Q: What does DFT (PBEsol) give for Y5AlSi6O21 (#5)?
A: The V/N is 12.2 Å^3/atom.

Task: estimate the DFT (r2SCAN) result for LaPd2 (#227).
Answer: V/N 20.0 Å^3/atom